Computed values

compound & symmetry & system & theory & result \\
\hline
ZnMnS2 & #156 & - & r2SCAN & volume 20.5 Å^3/atom \\
LiFeAs & P63mc & - & r2SCAN & E_f -0.26 eV atom⁻¹ \\
KVTcO5 & #15 & - & r2SCAN+U & volume 13.7 Å^3/atom \\
Ca5Ir9B2Sb2 & #187 & - & PBE & ρ 11.59 g/cm³; E_hull (compound itself excluded from the hull) 13 meV per atom; cohesive energy of the solid 5.74 eV atom⁻¹; total DOS at the Fermi energy 0.43 per eV per atom \\
Ag2IBr & Pna21 & - & r2SCAN+rVV10 & magnetic moment 0.00 μ_B/atom \\
CoPa2O6 & #139 & - & r2SCAN+U & calculated E_g^dir 2.76 eV \\
dicalcium ferrite (Ca2Fe2O5) & #46 & element: F & r2SCAN+U & average binding energy of interstitial F 2.55 eV atom⁻¹; volume increase of the F-filled structure relative to the unfilled host 0.4 %; number of F atoms inserted per formula unit 1; decomposition energy after filling with fluorine (negative if stable) 57 meV per atom; magnitude of the volume change per added F atom 0.5 Å^3 \\
TlTmTe2 & #166 & - & PBE & E_f -1.03 eV atom⁻¹ \\
NaMn2F6 & #14 & - & r2SCAN & volume 12.6 Å^3/atom \\
cesium selenide (Cs2Se) & #43 & - & HSE06 & calculated E_g^dir 3.05 eV \\
Ge2AsTe & #166 & - & r2SCAN+rVV10 & ρ 5.68 g/cm³; E_hull (compound itself excluded from the hull) 38 meV per atom; cohesive energy of the solid 3.45 eV atom⁻¹; total DOS at the Fermi energy 0.09 per eV per atom \\
BaFeNiSb2 & #119 & - & r2SCAN & ρ 6.77 g/cm³; E_hull (compound itself excluded from the hull) 130 meV per atom; cohesive energy of the solid 3.76 eV atom⁻¹; total DOS at the Fermi energy 0.44 per eV per atom \\